First-principles data

| Compound | Symmetry | Case | Functional | Remark | Result | expt. |
|---|---|---|---|---|---|---|
| Ba3TaO4(AsO4) | R3m | - | HSE06 | - | calculated VBM–CBM gap 6.13 eV | - |
| RbCoO2 | Cmcm | - | PBEsol, harmonic | - | minimum PBEsol ω_opt at Γ (< 0 if imaginary) 69 cm-1; highest Γ-point phonon frequency without LO-TO splitting (PBEsol) 661 cm-1; min ωph(q) over cell-doubling q (PBEsol, < 0 if imaginary) 36 cm-1; GGA-PBEsol frequency of the leading phonon instability (negative, 0 if absent) 0 cm-1; ω_max (PBEsol phonons) 697 cm-1; average phonon frequency (PBEsol) 286 cm-1 | - |
| Li10Mn8Ni9Ge9 | I-4m2 | - | r2SCAN | - | formation energy per atom -0.28 eV atom⁻¹ | - |
| Hf2RuPt | Fm-3m | - | r2SCAN | - | largest local moment 0.22 μ_B; saturation magnetic polarisation Js 0.03 T; absolute value of the spin polarization at EF 2 %; energetic preference for ferromagnetism over the lowest-lying alternative ordering 2 meV per magnetic atom | - |
| CuBrCl | Cm | - | r2SCAN+rVV10 | - | formation energy per atom -0.61 eV atom⁻¹ | - |
| Ba6Co5NbO17 | R3m | - | r2SCAN+U | the magnetic order is undecided | largest local moment 2.88 μ_B; saturation magnetic polarisation Js 0.29 T; energetic preference for ferromagnetism over the lowest-lying alternative ordering 0.0 meV per magnetic atom | - |
| ZrNiP (10-12) | P6_3/mmc | spin polarization neglected | r2SCAN | - | electron work function 3.92 eV | - |
| δ′-NbN | P63/mmc | - | r2SCAN | - | theoretical density 8.33 g/cm³; ΔE vs. competing phases 27 meV/atom; E_coh 6.92 eV atom⁻¹; N(EF) 0.17 per eV per atom | NbN (hexagonal): density 8.43 g/cm³; NbN (phase not stated): cohesive energy 347 kcal/mol |
| KBe2H5 | P6mm | compare: mixture | BEEF-vdW | - | formation energy calculated with the BEEF-vdW functional -0.169 eV atom⁻¹; BEEF-vdW ensemble standard deviation of the formation energy 0.151 eV atom⁻¹; ensemble spread of the energy of decomposition into competing phases 5 meV/atom; ensemble probability of stability against decomposition into its competing phases 70 % | - |
| V2O3F | Amm2 | - | r2SCANh | - | calculated VBM–CBM gap 0.28 eV | - |
| rutile-type FeO2 | - | - | r2SCAN+U | - | B0 148 GPa | - |
| NbMn6Ge6 | Immm | - | r2SCAN | - | volume per atom 14.0 Å³/atom | - |